Zn₄SSe₃ [No. 8], (001)-plane biaxial strain: -1.5%, cell clamped out of plane by r2SCAN -> mean nearest-neighbour distance 2.370 Å, shortest S–neighbor distance in the first coordination shell 2.313 Å, longest S–X distance (X = first-shell neighbor) 2.344 Å
Mg₃ZnZr₄Rh₄ [No. 107] by PBEsol+DMFT -> highest long-lived on-site d-electron moment in the paramagnetic (PM) phase 0.038 μB, maximum equal-time d-shell moment 1.132 μB, m*/m_band 1.032
CsO4Br [F-43m] by PBEsol -> Voigt-Reuss-Hill Poisson ratio ν_VRH 0.276, longitudinal wave velocity of the polycrystalline aggregate 2.398 km/s, S-wave velocity of the polycrystalline material 1.335 km/s, Debye temperature from elastic constants 157.2 K
Ge₃S₂Se₄ [No. 156] by rVV10 (remark: without LO-TO splitting) -> highest optical phonon frequency at Γ 325 cm-1